| Compound | Method | Remark | Reaction threshold energy from thermochemistry at 0 K [eV] |
|---|---|---|---|
| gas-phase ion-pair formation e⁻ + SiH3(NMe2) → SiH3⁻ + NMe2⁺ (rearranged) + e⁻ | PBE0-D3(BJ)//ωB97X-D3(BJ) | not checked against measurements | 8.17 |
| gas-phase ion-pair formation e⁻ + AsH(NMe2) → AsH⁻ + NMe2⁺ (rearranged) + e⁻ | r2SCAN-D4//ωB97X-D3(BJ) | not checked against measurements | 7.16 |
| NiPr2⁻ formation from TeCl(NiPr2) by gas-phase DEA with loss of neutral TeCl | CCSD(T)//ωB97X-D3(BJ) | not checked against measurements | 1.23 |
| gas-phase dissociative ionization e⁻ + V(NMe2)3 → V(NMe2)2 + NMe2⁺ (rearranged) + 2 e⁻ | r2SCAN-D4//ωB97X-D3(BJ) | not checked against measurements | 9.01 |